1. PtZrC in F4̄3m: r2SCAN mean atomic volume 14.5 Å^3/atom
2. K2MnCrO4 in I-4: PBE net magnetic moment μ 0.38 μB per atom
3. Sn3WO6 in C2/c: r2SCAN+rVV10 computed lowest direct bandgap 2.09 eV
4. Pd₆As₂Se₁₁ in P1: r2SCAN energy relative to the most stable decomposition products 40 meV atom⁻¹
5. CrCs₄P₂I₂ in P2/m: r2SCAN+rVV10 enthalpy of formation -0.99 eV per atom
6. CrNd₂N₃ in Immm: r2SCAN linear response Weiss constant θ from linear-response Jij 270 K
7. ZnCu₂O₂ in I4̄2d: r2SCAN computed energy band gap 0.55 eV
8. FeLi₃O₄ in Pmn2₁: PBE largest site-resolved magnetic moment 1.93 μB, magnetisation μ0M 0.00 T, min(E_non-FM) − EFM -5 meV per magnetic atom
9. CuMgAs in F4̄3m: r2SCAN calculated density 5.35 g/cc, energy relative to the most stable decomposition products 52 meV atom⁻¹, cohesive energy of the solid 3.22 eV per atom, density of states at the Fermi level 0.02 per eV per atom
10. RbOH·3H₂O in Pm: r2SCAN net magnetic moment μ 0.00 μB per atom
11. AlNbZr₂ in P4₂/mmc: r2SCAN calculated density 6.32 g/cc, energy relative to the most stable decomposition products 113 meV atom⁻¹, cohesive energy of the solid 5.54 eV per atom, density of states at the Fermi level 1.16 per eV per atom
12. InLi₃ in Fm3̄m: PBE enthalpy of formation -0.25 eV per atom